crystal; symmetry; case; theory; remark; ω_max(Γ) [cm-1]
La2SrSe2F4; I4/mmm; -; PBEsol; without LO-TO splitting; 368
Au2PtTi; Cmcm; -; EAM (force field); without LO-TO splitting; 208
FeTi4; I4/m; 6 GPa; PET-OMat-S (machine-learned potential); without LO-TO splitting; 294
Mo2HgMgN4; P-3m1; -; PET-OMat-S (machine-learned potential); without LO-TO splitting; 724